| Crystal | Space group | System | Functional | Remark | Result |
|---|---|---|---|---|---|
| Sb<sub>4</sub>OSe<sub>4</sub>Te | Cm | -1.5% isotropic strain within the (100) plane | SevenNet-0+D3(BJ) (machine-learned potential) | - | energy relative to the unstrained structure 2.211 meV per atom; average in-plane normal stress (+ tensile, − compressive) -0.890 GPa |
| AlBN2 | P3m1 | - | DFT-PBE | - | calculated band gap 4.2 eV |
| Ga<sub>3</sub>Te<sub>2</sub>S | I4/mmm | at a pressure of 3 GPa | DFT (LDA) | - | electronic density of states near the Fermi level (within about 0.2 eV) 0.418 states/eV per atom |
| InGa<sub>2</sub>As<sub>3</sub> | P6<sub>3</sub>mc | at the lattice parameters of InGa<sub>2</sub>Sb<sub>3</sub> | DFT-PBE | - | G<sub>VRH</sub> 21.59 GPa; Hill-averaged Young's modulus 43.29 GPa; elastic stiffness constant C<sub>11</sub> 43.67 GPa; elastic stiffness constant C<sub>12</sub> 1.86 GPa; elastic stiffness constant C<sub>13</sub> -2.55 GPa; elastic stiffness constant C<sub>33</sub> 49.76 GPa |
| iron diphosphide | Pnnm | at the lattice parameters of FeAs<sub>2</sub> | DFT-PBEsol | without LO-TO splitting | highest-frequency Γ mode without LO–TO splitting 383 cm⁻¹ |
| ordered Ge<sub>0.125</sub>Si<sub>0.875</sub> | P-4m2 | -1% isotropic strain within the (001) plane | GW (G₀W₀@PBE) | - | calculated lowest direct band-gap energy E<sub>dir</sub> 1.210 eV |
| MoSiC<sub>2</sub> | P3m1 | - | PET-MAD-S 1.6 (machine-learned potential) | - | G<sub>VRH</sub> 82.02 GPa; Hill-averaged Young's modulus 218.6 GPa; elastic stiffness constant C<sub>11</sub> 369.9 GPa; elastic stiffness constant C<sub>12</sub> 126.9 GPa; elastic stiffness constant C<sub>13</sub> 118.0 GPa; elastic stiffness constant C<sub>33</sub> 507.9 GPa |
| SnSi<sub>5</sub>C<sub>6</sub> | P3m1 | - | PW91 | - | electron effective mass 0.45 m₀ |